Computed values

[r2SCAN] tetragonal Mn2NiRh9 [P4/mmm]: closest Ni–Rh contact distance = 2.64 angstrom, nearest-neighbour Rh–Rh distance = 2.64 angstrom, closest Mn–Rh contact distance = 2.67 angstrom
[HSE06] monoclinic VP2O7 [C2/c]: computed smallest direct gap = 4.28 eV